Calculations on Y6Ru5Ga in Immm with r²SCAN yield an yttrium 4d occupation number per atom of 2.0, a centroid of the occupied Y 4d PDOS (E$_{F}$ = 0) of -1.88 eV, a ruthenium 4d occupation number per atom of 7.5, a centroid of the occupied Ru 4d PDOS (E$_{F}$ = 0) of -1.54 eV, a gallium 4s occupation number per atom of 1.2 and a centroid of the occupied Ga 4s PDOS (E$_{F}$ = 0) of -6.46 eV.
Calculations on C2H7BaO8P in P21/c with r2SCAN+rVV10 yield a barium 5p occupation number per atom of 6.0, a centre of gravity of the occupied Ba 5p states with respect to the top of the valence band of -9.95 eV, a hydrogen 1s occupation number per atom of 0.4, a centre of gravity of the occupied H 1s states with respect to the top of the valence band of -6.49 eV, a carbon 2p occupation number per atom of 2.2 and a centre of gravity of the occupied C 2p states with respect to the top of the valence band of -5.13 eV.